First-principles data

Crystal; Symmetry; Functional; G-modulus [GPa]; Young modulus [GPa]; experimental value
Bi₄Mn₃ScO₁₂; #5; r²SCAN; 59; 148; -
Pa₂SnSb₃; #115; r²SCAN; 47; 120; -
Ba4Sb3; I-43d; r2SCAN+rVV10; 15; 39; -
cementite-type triiron boride; -; r²SCAN; 107; 274; Fe3B (amorphous): Young's modulus 175.5 GPa (293 K)
ZrPdCu; I4mm; r2SCAN+rVV10; 55; 149; -
V6Si5; Ibam; r²SCAN; 131; 315; -
Ni5Ga3; Cmmm; r²SCAN; 75; 198; -
Hf5O2; C2/c; r2SCAN+rVV10; 99; 248; -